Calculated properties

Ta(CH3)(NH)Cl2 adsorbed on N-terminated ε-TaN(10-11) | rev-vdW-DF2 (remark: some starts fell apart, so it may be short-lived) | max. Ta-Cl bond length (adsorbate): 2.50 Å | Ta-N bond length of the adsorbed species: 2.06 Å | N-H bond length of the adsorbed species: 1.03 Å